Mo, migration of the carbon interstitial, path: the lowest for long-range travel by r2SCAN meta-GGA → diffusion barrier 1.32 eV
Zn on Ga's site in free-standing monolayer GaS by r2SCAN+rVV10+SOC (remark: such values missed their lab check) → trap level E$_t$ − E$_v$ (1+/0) 0.30 eV, trap depth E$_c$ − E$_t$ (1+/0) 2.50 eV, ε(+1/0) − E$_{vac}$ -6.19 eV, trap level E$_t$ − E$_v$ (0/1-) 1.00 eV, trap depth E$_c$ − E$_t$ (0/1-) 1.80 eV, ε(0/-1) − E$_{vac}$ -5.49 eV